Computed values

crystal  space group  case  theory  remark  result
TiO2(101) (anatase), bare  -  reaction SiH2Cl2 → SiH2Cl* + Cl* (dissociative adsorption), 1.16 nm² cell  HSE06-D3(BJ)//r2SCAN+rVV10  not checked against measurements  reactant adsorption energy (negative if bound) -0.85 eV; ΔEr (separated reactants → product) at the best site found -1.69 eV
the aqueous cleavage of the Ti-O bond of Ti(OH)3-OTi(OH)3 (a cluster model of TiO2) by HF  -  4 further explicit waters, etchant at 1 mol/L, a path on which the metal first binds the new group  r2SCAN-D4/SMD//B3LYP-D4  this method missed its lab check; includes the metal's uptake of water; the metal may hold too few waters; forms with a further bridge, which can be much lower, were left out  ΔG(separated reactants → reactant complex) at 25 °C -11.4 kJ mol⁻¹; G(TS1) − G(separated reactants) for Ti–F formation at 25 °C 2.2 kJ mol⁻¹; ΔG of the intermediate vs. separated reactants (bond intact, new ligand other than H2O on the metal, 25 °C) -48.6 kJ mol⁻¹; relative free energy of TS2 at 25 °C (Ti-O cleavage, separated reactants taken as zero) 0.3 kJ mol⁻¹; Gibbs free energy of the product complex relative to the separated reactants at 25 °C -5.9 kJ mol⁻¹
the reaction (CH3)2NNH2* → CH3N(CH2)NH2* + H* on Rh(111) precovered with 1.9 acac per nm²  -  1.57 nm² cell, acac: acetylacetonate  optB88-vdW//rev-vdW-DF2  the same calculation in rev-vdW-DF2 missed its lab check on clean surfaces' barriers; the barrier may be too high, as the path starts above the reactants' lowest state; the clean surface's cell may differ in width  ETS(covered) − ETS(clean), both relative to the gas phase -0.04 eV
bare GaAs(110)  -  reaction MeOH → OMe* + H* (dissociative adsorption), 1.35 nm² cell  HSE06-D3(BJ)//r2SCAN+rVV10  r2SCAN+rVV10 missed its lab check on barriers  energy barrier measured from the adsorbed state 1.63 eV; relative energy of the transition state (zero = separated reactants) 0.64 eV; reverse reaction barrier 0.61 eV
ZrB2  P6/mmm  Ir migration by the vacancy mechanism, on Zr's site, paired with a vacancy of Zr  r2SCAN  -  Bader charge on Ir in the most stable configuration -0.13 e; μ(Ir) in the lowest-energy state 0 μB; relaxation volume Ω_rel of the lowest-energy state -8.3 Å^3; nearest iridium-boron separation in the lowest-energy state 2.35 angstrom; nearest iridium-zirconium separation in the lowest-energy state 2.99 angstrom
interstitial Au in a-SiCN:H with 39 at.% H  -  charge -1, Fermi level at mid-gap, mean over cells' lowest sites  r2SCAN+rVV10 on r2SCAN geometries  not checked against measurements; the glass is a bond-switching model  solution energy relative to bulk Au 1.16 eV; insertion energy relative to an isolated Au atom -2.66 eV
a-InGaZnO4 terminated by OH at an areal density of 6.9 nm⁻²  -  band of the O-H stretch of OH bonded to Ga and In (one mode per cell) at the reacting site before the step O-HfCl3* + H2O → O-HfCl2(OH)* + HCl (earlier: HfCl4 binds at O-H and loses Cl as HCl), 1.2 nm² cell  rev-vdW-DF2  not checked against measurements; one small patch, and a learned potential made the glass; other bonds also changed, which the equation doesn't show  out-of-plane IR intensity per cell 8.3 km/mol
the aqueous half-reaction [WO2F(OH)(H2O)2] + e⁻ ⇌ [WOF(OH)3]⁻ + H2O  -  -  ωB97M-V/SMD//B3LYP-D4 with 12 explicit outer waters  the method's mean absolute error on like measurements is 0.19 V  standard reduction potential vs. SHE -0.62 V
antipolar orthorhombic (Pbca) HfO2 with S on 1.56% of the anion sites  -  stress-free, Hf32O63S cell  HSE06 on r2SCAN+rVV10 geometries  not checked against measurements  HOMO energy relative to the polar Pca2_1 phase, anion-aligned -0.06 eV; conduction band edge relative to that of the polar Pca21 phase, with levels aligned at the anions -0.19 eV
rutile SnO2  P42/mnm  Sb on Sn's site next to Zn on Sn's site, in its lowest form at each charge  HSEsol  not checked against measurements  Ω_rel at q = 0 -1.3 Å^3
HfN  Fm-3m  free-standing 2.93 nm thick (100) film, 13 atomic layers, 300 K, current along [001]  PBEsol on rescaled r2SCAN geometries  not checked against measurements  Sharvin conductance per width GSh/W at a Fermi-level offset of -0.2 eV 34.5 G₀/nm; Sharvin conductance per width GSh/W at a Fermi-level offset of -0.1 eV 35.5 G₀/nm; Sharvin conductance per width GSh/W at a Fermi-level offset of +0.1 eV 36.2 G₀/nm; Sharvin conductance per width GSh/W at a Fermi-level offset of +0.2 eV 36.7 G₀/nm
the aqueous cleavage of the Sn-O bond of Sn(OH)3-OIn(OH)2(H2O) (a cluster model of an oxide of In, Ga, Zn or Sn, such as IGZO or ITO) by HF  -  3 further explicit waters, etchant at 1 mol/L, a path on which the metal first binds the new group  ωB97M-V/SMD//B3LYP-D4  this method missed its lab check; includes the metal's uptake of water; the metal may hold too few waters; forms with a further bridge, which can be much lower, were left out  ΔG(separated reactants → reactant complex) at 25 °C -98.3 kJ mol⁻¹; G(TS1) − G(separated reactants) for Sn–F formation at 25 °C -70.6 kJ mol⁻¹; relative free energy of TS2 at 25 °C (Sn-O cleavage, separated reactants taken as zero) -81.8 kJ mol⁻¹; Gibbs free energy of the product complex relative to the separated reactants at 25 °C -97.0 kJ mol⁻¹
bare Pt(111)  -  Si atom (bonded to 3 C and Cl) of intact adsorbed SiMe3Cl, coverage 0.94 per nm²  RPBE ΔSCF on r2SCAN+rVV10 geometries  not checked against measurements; at best metastable, as a reacted form is lower  work-function-corrected Si 2p3/2 BE shift (adsorbate-free surface Φ added) relative to Si bonded to 3 C and Cl in gas-phase TMSCl -0.60 eV
nitrided SiO2/Si(001)  -  added S atom (bonded to 2 Si at 2.12 to 2.16 Å with an angle of 110°; 0.4 Å into the Si from the interface) at a regular Si-Si bond with added S (charge 0; 0.9 Å into the Si from the interface) in a stack  PBEsol ΔSCF on HSE06 geometries  atoms' shifts narrowly missed their lab check; one small model of the interface  S 2p3/2 peak position in binding energy (zero at the Si VBM, one-point experimental calibration) 161.61 eV
ZrO2 + 6.25 at.% La + 6.25 at.% Ta (cation basis), orthorhombic Pbca, antipolar  -  clamped to the polar phase's (001) plane at -2% biaxial strain, in its own lowest orientation, one quasi-random Zr28La2Ta2O64 cell  PBEsol  not checked against measurements  smallest pseudocubic lattice constant 4.984 angstrom; bpc (apc ≤ bpc ≤ cpc) 5.171 angstrom; longest pseudocubic lattice constant 5.271 angstrom
RuH(PF3)4 + H2 abstraction channel of the gas-phase H + RuH2(PF3)4 reaction  -  -  transition-state theory with Eckart tunneling on ωB97M-V//ωB97X-D3(BJ)  not checked against measurements  log10 of the high-pressure-limit rate constant (cm³ molecule⁻¹ s⁻¹) at 100 °C -11.2; log10 of the high-pressure-limit rate constant (cm³ molecule⁻¹ s⁻¹) at 200 °C -11.0; log10 of the high-pressure-limit rate constant (cm³ molecule⁻¹ s⁻¹) at 300 °C -10.8; log10 of the high-pressure-limit rate constant (cm³ molecule⁻¹ s⁻¹) at 400 °C -10.7
amorphous In-Ga-Zn oxide (In:Ga:Zn = 3:1:1)  -  O atom (of a hydroxyl; neighbours In at 2.21 Å (which has 6 O), In at 2.23 Å (6 O), In at 2.29 Å (6 O); H at 0.972 Å; 0.97 Å from the defect) at interstitial H (charge +1; as a hydroxyl; nearest metals In at 2.6 Å, In at 2.6 Å, In at 2.6 Å, Ga at 2.7 Å and In at 2.8 Å), 1 eV broadening, energy scale calibrated to ZnO's measured peak  LAK with a full core hole on r2SCAN geometries  not checked against measurements; a learned potential made the glass; includes a lasting rearrangement of the glass  O K-edge absorption intensity at the top of peak 1 of 2 (as a cross section) 1.64 Mb; O K-edge XAS peak cross-section (peak 2 of 2) 0.83 Mb
2H-WSe2  P63/mmc  point defect H_i, net spin 0 μB at charge +1 and 1 μB at charge 0  r2SCAN  such energies were too low in their lab check  vertical optical ionization energy, electron to the conduction band, initial charge state 0 0.24 eV; vertical PL energy, valence band hole captured by the defect at q = 0 0.84 eV
Ti2N  P42/mnm  interstitial Cl diffusion, at rest Cl takes a site of N and pushes that atom out, in the slowest direction, within the (001) plane  PBEsol + harmonic transition-state theory on rescaled r2SCAN geometries and vibrations  not checked against measurements; the lowest interstitial has a host atom off its site, which may take a high barrier to reach; in the undisturbed crystal it would dissolve less, bind to vacancies more strongly and perhaps move faster; one saddle of the network is mostly a move of host atoms, with an assumed prefactor; reaching this path from the most stable site may cost more  log10 diffusivity (m²/s, T = 100 °C) -45.1; log10 diffusivity (m²/s, T = 400 °C) -28.2; log10 diffusivity (m²/s, T = 800 °C) -20.3; diffusion activation energy Q (from the slope of the Arrhenius plot at 400 °C) 2.82 eV; log10 D0 (D0 in m²/s, T = 400 °C) -7.1
w-AlN(0001) capacitor (Ni(001) electrodes, shorted, V = 0)  -  8 cation planes thick, fcc Ni strained to fit the film, abrupt single-domain model  r2SCAN+rVV10  not checked against measurements; the electrode is strained by up to 5.8%  normal component of the zero-field polarization for the geometry of the film's central layers, measured from the centrosymmetric layered hexagonal structure 135.5 μC cm⁻²; D at the film center 135.8 μC cm⁻²; out-of-plane strain εzz in the middle of the film (vs. bulk at the same in-plane lattice constants) 0.1 %
perovskite-phase BaTiO3 with 2 indium substituted for titanium and 1 oxygen vacancy for every 8 formula units  -  lowest arrangement found, stress-free, space group P1  DD-PBE0 on r2SCAN+rVV10 geometries  not checked against measurements  theoretical electronic band gap 4.25 eV
amorphous HfAl2O5  -  reaction Hf-O + H2 → Hf-H + H-O of one molecule with one Hf-O bond, at one 2.11 Å bond picked as typical, with the attacked Hf bonded to 7 O, and the leaving O to 2 Al and 1 Hf at angles of 100° and 101° to the bond, at the transition state  r2SCAN+rVV10  a learned potential made the glass; other bonds change too; the attacked bond doesn't fully break  ν_imag (rest of the glass frozen) 105 cm-1; Hf–O distance (attacked atom to leaving atom) 2.35 angstrom; d(Hf–H) between the attacked atom and the attacking atom from the molecule 2.13 angstrom; distance between the attacking H of the molecule and the transferred H 0.88 angstrom; distance between the leaving-group oxygen and the transferring hydrogen 1.33 angstrom
CuAu-I Ga0.5Al0.5As  -  point defect Pd_Ga, an ordered alloy  HSE06  -  ZPL energy for electron capture by the 0 charge state 1.18 eV; E_rel (e⁻ capture at q = 0) 0.13 eV; mean phonon energy Eph for capture of an electron by the 0 charge state 30 meV; lower bound on the electron–phonon coupling strength (Huang–Rhys S) for electron capture at defect charge 0 4.2; classical electron capture barrier for charge state 0 2.19 eV; luminescence band maximum for radiative capture of an electron by the defect with charge 0 1.05 eV
hydroxylated monoclinic ZrO2(-111), with 4.5 bridging OH per nm²  -  Hf atom (bonded to 4 O, and to 2 O of the surface) of intact adsorbed Hf(OMe)4, coverage 0.75 per nm²  r2SCAN on r2SCAN+rVV10 geometries  a bond of the surface opens  ground-state partial charge on Hf from Bader analysis 2.62 e; final-state Bader charge of Hf, including the core-hole charge 2.76 e; extra electrons in the adsorbate's Bader volumes with the core hole relative to the ground state (overestimate of charge transfer) 0.32